First-principles data

Q: What does hybrid DFT (HSE06) give for orthorhombic AgYGaSn intermetallic in #47?
A: The theoretical E_g is 0.00 eV.

Task: estimate the AM05 result for Cs3RbN6Br2 in P4.
Answer: theoretical E_g 4.13 eV

Q: What does PBEsol+DMFT give for rhombohedral PtPd2Si4 (platinum palladium silicide) in #166 (P = 3 GPa)?
A: The theoretical E_g is 0.00 eV.

Task: estimate the r2SCAN+D3(BJ) result for hexagonal ordered Si0.5Sn0.5 in #187 (P = 1.5 GPa).
Answer: theoretical E_g 0.42 eV